DFT results

When a (0001)-oriented surface of paralstonite BaCa(CO3)2 (outermost layer half a layer of Ca, subsurface CO3, from the bulk band edges) is calculated with HSE06, the ionization potential is 6.06 eV.
We ran HSE06 on a (20-1)-oriented surface of Cu2Ga2SeS3 (No. 5) (outermost layer S, subsurface Ga, from the bulk band edges) and found that its ionization potential is 5.95 eV.
We ran r2SCAN+rVV10 on a (101)-oriented surface of Te3SeO8 (No. 2) (outermost layer O, subsurface O, Se, O, Te (out of Te2O), TeO (out of Te2O), 2 O, O, O and Te, from the bulk band edges) and found that its ionization potential is 6.56 eV.
We ran HSE06 on a (101)-oriented surface of Ti3Ni4Sb4 (No. 121) (outermost layer Sb, subsurface Ni, from the bulk band edges) and found that its ionization potential is 4.91 eV.
When a (110)-oriented surface of cubic BaSnO3 (outermost layer half a layer of O, subsurface BaSnO, from the bulk band edges) is calculated with HSE06, the ionization potential is 7.55 eV. Experiment gives BaSnO3 (Pm-3m) an ionisation energy of 7.01 eV.
When a (001)-oriented surface of BeCdGe2As4 (No. 82) (outermost layer half a layer of As, subsurface CdGe, from the bulk band edges) is calculated with HSE06, the ionization potential is 5.24 eV.
We ran HSE06 on a (101)-oriented surface of MnGa2Se4 (No. 111) (outermost layer half a layer of GaSe2, subsurface Se, from the bulk band edges) and found that its ionization potential is 6.06 eV.
We ran HSE06 on a (010)-oriented surface of Ca2PO3N (No. 62) (outermost layer O, subsurface Ca2PON, from the bulk band edges) and found that its ionization potential is 6.04 eV.
When a (001)-oriented surface of Ga2AlAsSe3 (No. 8) (outermost layer half a layer of Ga, subsurface Se, from the bulk band edges) is calculated with r2SCAN+rVV10, the ionization potential is 5.27 eV.
We ran HSE06 on a (10-10)-oriented surface of CsAuF6 (No. 148) (outermost layer F, subsurface half a layer of F and F, from the bulk band edges) and found that its ionization potential is 10.52 eV.
When a (010)-oriented surface of DyP5 (No. 11) (outermost layer DyP, subsurface P, from the bulk band edges) is calculated with r²SCAN (remark: 4f levels left out), the ionization potential is 4.41 eV.
We ran r²SCAN on the (110) surface of AgGaSeS (Cc) (ending in Ag over Se, from the bulk band edges) and found that its ionization potential is 5.67 eV.
When a (21-30)-oriented surface of LaInO3 (No. 185) (outermost layer In0.5O (out of LaInO3), subsurface half a layer of O, LaIn0.5O (out of LaInO), half a layer of O and LaInO3, from the bulk band edges) is calculated with HSE06, the ionization potential is 6.36 eV.
We ran HSE06 on a (11-2)-oriented surface of AgSnVO5 (No. 15) (outermost layer O, subsurface O and AgVO, from the bulk band edges) and found that its ionization potential is 8.36 eV.
We ran r²SCAN on a (110)-oriented surface of low-temperature Ag7PS6 argyrodite (outermost layer AgS2, subsurface 2 Ag, from the bulk band edges) and found that its ionization potential is 5.63 eV.
When a (100)-oriented surface of Cd3TeSe2 (No. 43) (outermost layer Cd, subsurface CdTeSe2, from the bulk band edges) is calculated with r2SCAN+rVV10, the ionization potential is 5.79 eV.
When a (0001)-oriented surface of YAgTeS (No. 166) (outermost layer Ag, subsurface Te, from the bulk band edges) is calculated with r2SCAN+rVV10, the ionization potential is 4.85 eV.
When a (011)-oriented surface of BaP10 (No. 36) (outermost layer 2 P, subsurface P, from the bulk band edges) is calculated with HSE06, the ionization potential is 6.21 eV.
When a (010)-oriented surface of beta-Mg2V2O7 (outermost layer O, subsurface O, O and Mg2V, from the bulk band edges) is calculated with HSE06, the ionization potential is 8.71 eV.
When the (001) surface of Nb2P4O15 (P21) (ending in O over O, O, O and Nb, from the bulk band edges) is calculated with HSE06, the ionization potential is 9.69 eV.
We ran HSE06 on a (001)-oriented surface of BiMnO(AsO4) (No. 2) (outermost layer O, subsurface As, from the bulk band edges) and found that its ionization potential is 7.37 eV.
When the (001) surface of Al2AsP (I-42d) (ending in half a plane of Al over AsP, from the bulk band edges) is calculated with r²SCAN, the ionization potential is 5.65 eV.
We ran HSE06 on a (001)-oriented surface of α-Ca3Al2N4 (outermost layer N, subsurface Ca, from the bulk band edges) and found that its ionization potential is 3.87 eV.
We ran HSE06 on a (101)-oriented surface of stannite-type Cu2ZnSnS4 (outermost layer half a layer of Zn, subsurface S, from the bulk band edges) and found that its ionization potential is 5.66 eV. Experimentally, Cu2ZnSnS4 (I-4) has an ionisation energy of 5.28 eV (single crystal, XPS).